## TaMo6 (space group I4/mmm)
r2SCAN results
bulk modulus: 266 GPa